Formula	Space group	Method	B0 [GPa]
ScReZn	Cmcm	r²SCAN	157
wurtzite-derived BeSiN₂	-	GGA-PBE	220
NbOCl₃	P4̄2₁m	r²SCAN+rVV10	18
NaTaO₃	R3̄	r²SCAN	90
TaZnAl	P4₁22	r²SCAN	168
TiMoC₂	R3̄m	r²SCAN	310
VCoB₃	Cmcm	GGA-PBE	292
MgNi₂Ga₂Bi	P3̄m1	r²SCAN	46